Computed values

| compound | system | theory | remark | E_seg (vs. middle of the film, negative = favorable) [eV per Ti] |
|---|---|---|---|---|
| a free-standing (001) film of 6 cation layers cut from antipolar orthorhombic (Pbca) HfO2 | indexed on a 10.0 × 5.2 × 5.0 Å cell, bare, doped with 1 Ti for Hf per 52 Å² cell, dopants in the second cation layer | r2SCAN+rVV10 | this method missed its lab check | -0.037 |